Calculated properties

r²SCAN predicts that As substituting for Si in MnP-type PdSi (Pnma) (1 in 16) has a unit-cell parameter a of 5.611 Å, a b-axis length of 3.452 Å, a cell parameter along the c axis of 6.156 Å, a ⟨dNN⟩ (dopant site, 8-fold coordination) of 2.644 Å and a relative change in mean atomic volume of 0.983 %.
HSE predicts that Cd₂HgSe₂Te (Imm2) has a unit-cell parameter a of 4.456 Å, a b-axis length of 4.463 Å, a cell parameter along the c axis of 18.77 Å, a ρ_calc of 6.324 g/cc, a nearest-neighbor distance averaged over all atoms of 2.701 Å and a closest atom–atom distance of 2.672 Å.
HSE predicts that K2AuI5 (C2/m) has a unit-cell parameter a of 10.58 Å, a b-axis length of 9.390 Å, a cell parameter along the c axis of 8.360 Å, a ρ_calc of 4.217 g/cc, a nearest-neighbor distance averaged over all atoms of 2.970 Å and a β (conventional cell) of 120.4 degrees.
r2SCAN+D3(BJ) predicts that Sb at the Te position (SbTe) (site 5 of 5) in Bi₄STe₅ (P1) (1 out of 15) has a unit-cell parameter a of 4.329 Å, a b-axis length of 7.472 Å, a cell parameter along the c axis of 10.54 Å, a ⟨dNN⟩ (dopant site, 3-fold coordination) of 3.042 Å and a relative change in mean atomic volume of -1.695 %.
r²SCAN gives Y₂NiP (Amm2) a unit-cell parameter a of 3.980 Å, a b-axis length of 3.905 Å, a cell parameter along the c axis of 10.45 Å, a ρ_calc of 5.469 g/cc, a nearest-neighbor distance averaged over all atoms of 2.679 Å and a closest atom–atom distance of 2.480 Å.
GGA-PBEsol gives Ta at the Hf position (TaHf) in HfZrO₄ (hafnium zirconate) (P4̄m2) (12.5% Ta doping, +1.2% biaxial strain in the (001) plane) a unit-cell parameter a of 3.612 Å, a cell parameter along the c axis of 5.087 Å, a ⟨dNN⟩ (dopant site, 4-fold coordination) of 1.981 Å and a relative change in mean atomic volume of -0.843 %.
r²SCAN gives Zr at the Ti position (ZrTi) (site 1 of 2) in TiAl₃ (titanium trialuminide) (I4/mmm) (12.5% Zr-doped) a unit-cell parameter a of 3.866 Å, a cell parameter along the c axis of 33.81 Å, a ⟨dNN⟩ (dopant site, 12-fold coordination) of 2.841 Å and a relative change in mean atomic volume of 1.459 %.
GGA-PBEsol predicts that Te at the Ta position (TeTa) (site 2 of 2) in SrTa₄O₁₁ (P6₃22) (1 out of 8) has a unit-cell parameter a of 6.314 Å, a cell parameter along the c axis of 12.34 Å, a ⟨dNN⟩ (dopant site, 6-fold coordination) of 2.052 Å and a relative change in mean atomic volume of 1.209 %.
r²SCAN gives Mn at the Ru position (MnRu) in RuIr₂Cu₂Al₄ (C2) (1 out of 4) a unit-cell parameter a of 5.690 Å, a b-axis length of 5.692 Å, a cell parameter along the c axis of 9.153 Å, a ⟨dNN⟩ (dopant site, 8-fold coordination) of 2.453 Å and a relative change in mean atomic volume of -0.624 %.
HSE predicts that AsNbO₄ (Pc) has a unit-cell parameter a of 5.108 Å, a b-axis length of 5.488 Å and a cell parameter along the c axis of 5.686 Å.
r²SCAN gives ScTiCu4In2 (P4/mmm) a unit-cell parameter a of 4.448 Å and a cell parameter along the c axis of 6.248 Å.
r²SCAN gives As at the Se position (AsSe) (site 2 of 2) in Zn₄SSe₃ (P4̄m2) (1 out of 12) a unit-cell parameter a of 3.933 Å, a cell parameter along the c axis of 11.31 Å, a ⟨dNN⟩ (dopant site, 4-fold coordination) of 2.408 Å and a relative change in mean atomic volume of -0.156 %.
r²SCAN predicts that ScTi₃ (Cmcm) has a unit-cell parameter a of 6.085 Å, a b-axis length of 10.51 Å, a cell parameter along the c axis of 4.707 Å, a ρ_calc of 4.161 g/cc, a nearest-neighbor distance averaged over all atoms of 2.926 Å and a closest atom–atom distance of 2.914 Å.
GGA-PBEsol gives Ga at the Ge position (GaGe) (site 4 of 4) in Gd₂Ge₂O₇ (gadolinium digermanate) (P1) (1 out of 8) a unit-cell parameter a of 6.754 Å, a b-axis length of 6.780 Å, a cell parameter along the c axis of 6.875 Å, a ⟨dNN⟩ (dopant site, 4-fold coordination) of 1.854 Å and a relative change in mean atomic volume of 0.214 %.
r²SCAN gives Ba₂SrGe₆ (Immm) a unit-cell parameter a of 4.764 Å, a b-axis length of 7.066 Å and a cell parameter along the c axis of 16.36 Å.
GGA-PBEsol gives Zn substituting for Cu (site 2 of 2) in Cu4NiSi2S7 (P1) (1 in 8) a unit-cell parameter a of 5.218 Å, a b-axis length of 6.260 Å, a cell parameter along the c axis of 8.112 Å, a ⟨dNN⟩ (dopant site, 4-fold coordination) of 2.319 Å and a relative change in mean atomic volume of 0.939 %.
r²SCAN gives Ge at the S position (GeS) (site 2 of 2) in Sc₂S₃ (scandium sesquisulfide) (Fddd) (1 out of 24) a unit-cell parameter a of 7.449 Å, a b-axis length of 10.40 Å, a cell parameter along the c axis of 22.18 Å, a ⟨dNN⟩ (dopant site, 4-fold coordination) of 2.797 Å and a relative change in mean atomic volume of 0.543 %.
r²SCAN predicts that GaAl₂BP₄ (P3m1) has a unit-cell parameter a of 3.695 Å and a cell parameter along the c axis of 12.34 Å.
r2SCAN+D3(BJ) gives Ge at the Ti position (GeTi) in CdI2-type titanium(IV) telluride (1 out of 9) a unit-cell parameter a of 3.823 Å, a cell parameter along the c axis of 6.487 Å, a ⟨dNN⟩ (dopant site, 6-fold coordination) of 2.826 Å and a relative change in mean atomic volume of 1.302 %.
r²SCAN predicts that MnPd9Au2 (P4/mmm) has a unit-cell parameter a of 3.926 Å and a cell parameter along the c axis of 11.92 Å.
r²SCAN predicts that Zn₃S₂Te (Cc) has a unit-cell parameter a of 6.890 Å, a b-axis length of 11.94 Å and a cell parameter along the c axis of 6.881 Å.
r²SCAN gives Mn substituting for Ru in Ta5Ru (P4/mmm) (1 in 4) a unit-cell parameter a of 3.212 Å, a cell parameter along the c axis of 9.929 Å, a ⟨dNN⟩ (dopant site, 8-fold coordination) of 2.733 Å and a relative change in mean atomic volume of -0.553 %.
r²SCAN predicts that kesterite-type copper zinc tin selenide has a unit-cell parameter a of 5.704 Å and a cell parameter along the c axis of 11.37 Å. In experiments on it, a = 5.702, c = 11.352 Å (powder).
r²SCAN predicts that In substituting for Au (next to 6 Al and 4 Au) in Au3Al2 (Pnma) (1 in 24) has a unit-cell parameter a of 12.33 Å, a b-axis length of 3.609 Å, a cell parameter along the c axis of 8.049 Å, a ⟨dNN⟩ (dopant site, 10-fold coordination) of 2.901 Å and a relative change in mean atomic volume of 1.262 %.